Computed values

Compound, Symmetry, Theory, Result
Mn3VO8, Cmc21, r2SCAN+U, highest lattice vibrational frequency 729 1/cm; highest zone-centre LO frequency 729 1/cm; ⟨ω_ph⟩ 428 1/cm; Debye temp. (from avg. phonon frequency) 821 K; largest gap in the phonon spectrum 0 1/cm; vibrational energy at 0 K 79.6 meV atom⁻¹
KNaZnP2O7, P21/c, r²SCAN, highest lattice vibrational frequency 1219 1/cm; highest zone-centre LO frequency 1219 1/cm; ⟨ω_ph⟩ 445 1/cm; Debye temp. (from avg. phonon frequency) 853 K; largest gap in the phonon spectrum 167 1/cm; vibrational energy at 0 K 82.7 meV atom⁻¹
CaNi4B, P6/mmm, r²SCAN, highest lattice vibrational frequency 642 1/cm; ⟨ω_ph⟩ 246 1/cm; Debye temp. (from avg. phonon frequency) 472 K; largest gap in the phonon spectrum 153 1/cm; vibrational energy at 0 K 45.7 meV atom⁻¹; specific heat at constant volume at 298 K 0.456 kJ/(kg K)
SrCa3Cu2O6, Cm, r²SCAN, highest lattice vibrational frequency 664 1/cm; highest zone-centre LO frequency 664 1/cm; ⟨ω_ph⟩ 291 1/cm; Debye temp. (from avg. phonon frequency) 558 K; largest gap in the phonon spectrum 0 1/cm; vibrational energy at 0 K 54.1 meV atom⁻¹
Zr4Fe2N, Fd-3m, r²SCAN, highest lattice vibrational frequency 507 1/cm; ⟨ω_ph⟩ 211 1/cm; Debye temp. (from avg. phonon frequency) 405 K; largest gap in the phonon spectrum 162 1/cm; vibrational energy at 0 K 39.2 meV atom⁻¹; specific heat at constant volume at 298 K 0.321 kJ/(kg K)
Hf(SO4)2·4H2O, Fddd, r2SCAN+rVV10, highest lattice vibrational frequency 3469 1/cm; ⟨ω_ph⟩ 905 1/cm; Debye temp. (from avg. phonon frequency) 1736 K; largest gap in the phonon spectrum 1553 1/cm; vibrational energy at 0 K 168.3 meV atom⁻¹; specific heat at constant volume at 298 K 0.675 kJ/(kg K)
double perovskite Ca2FeOsO6, P21/c, r2SCAN+U, highest lattice vibrational frequency 755 1/cm; ⟨ω_ph⟩ 339 1/cm; Debye temp. (from avg. phonon frequency) 650 K; largest gap in the phonon spectrum 64 1/cm; vibrational energy at 0 K 63.0 meV atom⁻¹; specific heat at constant volume at 298 K 0.465 kJ/(kg K)
LaMnSbO, P4/nmm, r²SCAN, highest lattice vibrational frequency 493 1/cm; highest zone-centre LO frequency 485 1/cm; ⟨ω_ph⟩ 186 1/cm; Debye temp. (from avg. phonon frequency) 356 K; largest gap in the phonon spectrum 15 1/cm; vibrational energy at 0 K 34.5 meV atom⁻¹